r2SCAN gives orthorhombic Co1 Mo1 Ta1 Ti1 (Imm2, No. 44) a νH of 0.344, a polycrystalline longitudinal sound velocity of 5.106 km/s, a polycrystalline transverse sound velocity of 2.491 km/s and a θD from elastic constants of 335.5 K.

r2SCAN gives cubic Ga1 Hf4 S8 (F-43m, No. 216) (constrained to the Ti4GaS8 lattice) a νH of 0.352, a polycrystalline longitudinal sound velocity of 4.811 km/s, a polycrystalline transverse sound velocity of 2.300 km/s and a θD from elastic constants of 288.2 K.